Simulation summary

Within RPBE-D3//r2SCAN+rVV10, SiH2 adsorbed on α-cristobalite SiO2(101) with 4.9 × 10¹⁴ single silanols per cm² (coverage 0.61 × 10¹⁴ cm⁻², molecular state) (remark: the same calculation in r2SCAN+rVV10 missed its lab check; at best metastable, as a reacted form is lower in r2SCAN+rVV10) is found to have an adsorption energy (negative if bound) of -0.97 eV.